Computed values

r2SCAN with spin–orbit coupling gives C12H12Cl4N2Pd in P-1, no. 2 a valence spin splitting of 0.00 meV, a valence spin splitting coefficient α of 0.00 eV Å, a conduction spin splitting of 0.00 meV and a conduction spin splitting coefficient α of 0.00 eV Å.
r2SCAN with spin–orbit coupling gives Rb2CaI2Br2 in I4/mmm, no. 139 a valence spin splitting of 0.00 meV, a valence spin splitting coefficient α of 0.00 eV Å, a conduction spin splitting of 0.00 meV and a conduction spin splitting coefficient α of 0.00 eV Å.
r2SCAN with spin–orbit coupling predicts that Na2IrCuH6 in P-3m1, no. 164 has a valence spin splitting of 0.00 meV, a valence spin splitting coefficient α of 0.00 eV Å, a conduction spin splitting of 0.00 meV and a conduction spin splitting coefficient α of 0.00 eV Å.
r2SCAN with spin–orbit coupling gives BaVAsO6 in P312, no. 149 a valence spin splitting of 15 meV, a valence spin splitting coefficient α of 0.13 eV Å and a conduction spin splitting of 0.00 meV.
r2SCAN with spin–orbit coupling predicts that K4V2O7 in C2/m has a valence spin splitting of 0.00 meV, a valence spin splitting coefficient α of 0.00 eV Å, a conduction spin splitting of 0.00 meV and a conduction spin splitting coefficient α of 0.00 eV Å.
r2SCAN with spin–orbit coupling gives KLiYCl5 in C2/c a valence spin splitting of 0.00 meV, a valence spin splitting coefficient α of 0.00 eV Å, a conduction spin splitting of 0.00 meV and a conduction spin splitting coefficient α of 0.00 eV Å.
r2SCAN with spin–orbit coupling predicts that Na5SrCl7 in Cmcm, no. 63 has a valence spin splitting of 0.00 meV, a valence spin splitting coefficient α of 0.00 eV Å, a conduction spin splitting of 0.00 meV and a conduction spin splitting coefficient α of 0.00 eV Å.
r2SCAN with spin–orbit coupling gives C8H12N2S2Zn2 in Cmc21 a valence spin splitting of 10 meV, a valence spin splitting coefficient α of 0.19 eV Å and a conduction spin splitting of 0.00 meV.
r2SCAN with spin–orbit coupling gives C5H3Cl2HgI2N in C2/c, no. 15 a valence spin splitting of 0.00 meV, a valence spin splitting coefficient α of 0.00 eV Å, a conduction spin splitting of 0.00 meV and a conduction spin splitting coefficient α of 0.00 eV Å.
r2SCAN with spin–orbit coupling gives Tl3HSe2O8 in C2/m, no. 12 a valence spin splitting of 0.00 meV, a valence spin splitting coefficient α of 0.00 eV Å, a conduction spin splitting of 0.00 meV and a conduction spin splitting coefficient α of 0.00 eV Å.
r2SCAN with spin–orbit coupling gives Rb3Tl3HgCl8 in R-3m, no. 166 a valence spin splitting of 0.00 meV, a valence spin splitting coefficient α of 0.00 eV Å, a conduction spin splitting of 0.00 meV and a conduction spin splitting coefficient α of 0.00 eV Å.
r2SCAN with spin–orbit coupling predicts that Na5SiAs3 in P21/c has a valence spin splitting of 0.00 meV, a valence spin splitting coefficient α of 0.00 eV Å, a conduction spin splitting of 0.00 meV and a conduction spin splitting coefficient α of 0.00 eV Å.
r2SCAN with spin–orbit coupling predicts that C5H2F2N2O3 in P21/c has a valence spin splitting of 0.00 meV, a valence spin splitting coefficient α of 0.00 eV Å, a conduction spin splitting of 0.00 meV and a conduction spin splitting coefficient α of 0.00 eV Å.
r2SCAN with spin–orbit coupling gives RbTl2Zn2F7 in I4/mmm a valence spin splitting of 0.00 meV, a valence spin splitting coefficient α of 0.00 eV Å, a conduction spin splitting of 0.00 meV and a conduction spin splitting coefficient α of 0.00 eV Å.
r2SCAN with spin–orbit coupling gives TlCuHgS2 in P2/c, no. 13 a valence spin splitting of 0.00 meV, a valence spin splitting coefficient α of 0.00 eV Å, a conduction spin splitting of 0.00 meV and a conduction spin splitting coefficient α of 0.00 eV Å.
r2SCAN with spin–orbit coupling predicts that YGeF7 in P2_1/c, no. 14 has a valence spin splitting of 0.00 meV, a valence spin splitting coefficient α of 0.00 eV Å, a conduction spin splitting of 0.00 meV and a conduction spin splitting coefficient α of 0.00 eV Å.
r2SCAN with spin–orbit coupling predicts that CuMg14AlO16 in P4/mmm, no. 123 has a valence spin splitting of 0.00 meV, a valence spin splitting coefficient α of 0.00 eV Å, a conduction spin splitting of 0.00 meV and a conduction spin splitting coefficient α of 0.00 eV Å.
r2SCAN with spin–orbit coupling predicts that YAlSe3 in Pm, no. 6 has a valence spin splitting of 32 meV, a conduction spin splitting of 0.00 meV and a conduction spin splitting coefficient α of 0.09 eV Å.
r2SCAN with spin–orbit coupling gives MgNb2O4 in Pbcm a valence spin splitting of 0.00 meV, a valence spin splitting coefficient α of 0.00 eV Å, a conduction spin splitting of 0.00 meV and a conduction spin splitting coefficient α of 0.00 eV Å.
r2SCAN with spin–orbit coupling predicts that LiInNb3Cl9 in P-1, no. 2 has a valence spin splitting of 0.00 meV, a valence spin splitting coefficient α of 0.00 eV Å, a conduction spin splitting of 0.00 meV and a conduction spin splitting coefficient α of 0.00 eV Å.
r2SCAN with spin–orbit coupling gives K2PO2N in Cmcm, no. 63 a valence spin splitting of 0.00 meV, a valence spin splitting coefficient α of 0.00 eV Å, a conduction spin splitting of 0.00 meV and a conduction spin splitting coefficient α of 0.00 eV Å.
r2SCAN with spin–orbit coupling predicts that Cu3PS4 in I-42m, no. 121 has a valence spin splitting of 0.00 meV and a conduction spin splitting of 0.00 meV.
r2SCAN with spin–orbit coupling gives CoTiNbO6 in P4_2nm, no. 102 a valence spin splitting of 0.00 meV and a conduction spin splitting of 0.00 meV.
r2SCAN with spin–orbit coupling gives C6H15Cl3N3Sc in P2_1/m, no. 11 a valence spin splitting of 0.00 meV, a valence spin splitting coefficient α of 0.00 eV Å, a conduction spin splitting of 0.00 meV and a conduction spin splitting coefficient α of 0.00 eV Å.